DFT results

Compound, System, Method, Remark, ¹⁷O quadrupolar coupling constant C_Q [MHz]
amorphous InGaZnO4 (cooled at 3 K/ps), "O atom (bonded to 1 In and 2 Ga; 3.61 Å from the defect) at an O vacancy holding one H (charge -1; as H on metal; the missing O was bonded to 3 Ga; nearest metals Ga at 1.9 Å, Ga at 2.4 Å, Ga at 2.5 Å, Ga at 2.7 Å and Zn at 3.4 Å)", HSE06 on r²SCAN geometries, "such values missed their lab check; a learned potential made the glass; it may ionize in a larger cell; metals trap two of the electrons, and in HSE06 such forms are almost never as stable as charge +1", 6.39